Calculated properties

- hydrogen interstitial (H_i) in a-InGaZnO$_4$ quenched at a rate of 3 K/ps, N = 168 atoms, sample 5: HISS + transition-state theory with r²SCAN prefactors (remark: a learned potential made the glass; the activation energy is too high, to judge by measurements) log10 of the defect diffusion coefficient in cm²/s for charge state +1 at 100 °C -16.0, log10 of the defect diffusion coefficient in cm²/s for charge state +1 at 200 °C -13.0, log10 of the defect diffusion coefficient in cm²/s for charge state +1 at 300 °C -11.0, log10 of the defect diffusion coefficient in cm²/s for charge state +1 at 400 °C -9.6